{"formula": "initially bare Rh(111), after adsorbing 4.0 S per nm²", "case": "0.75 nm² cell", "xc": "r²SCAN+rVV10", "remark": "r2SCAN+rVV10's magnetism here may be an artefact; this method missed its lab check on level shifts", "electron work function [eV]": 5.31, "Δφ vs. the unmodified surface [eV]": 0.07}